First-principles data

According to DD-r2SCAN, a H–vacancy defect pair (H_i–V_O) in baddeleyite-type HfO2 (O site with 3 Hf ligands, mean bond length 2.08 Å, net spin moment 0 μB when the charge is +3 and 1 μB when it is +2) (remark: one charge is never the lowest (negative U); the pair isn't bound at some charges; the host also self-traps holes; such values missed their lab check) has an emission width at 0 K (hole capture at charge +2) of 0.52 eV.